First-principles data

Ru(CH2CHCH2)* + O* -> Ru* + CH2CHCH2O* on ruthenium(0001) | rev-vdW-DF2 (remark: this method missed its lab check; the saddle is only one stage's, and another may be higher; DFT didn't follow the whole path) | activation barrier from the separately adsorbed reactants 2.09 eV
surface reaction between Zn(C2H5)2F* and MoF5* giving Mo(C2H5)F5* and Zn(C2H5)F* on molybdenum (110) | rev-vdW-DF2 (remark: this method missed its lab check; a bond is so stretched that an adsorbate may be little more than its pieces; the barrier may be far too high, as the path may not begin at the reactant's lowest pose; only an estimate, as no saddle converged; a reactant or product has no intact minimum) | activation barrier from the separately adsorbed reactants 0.91 eV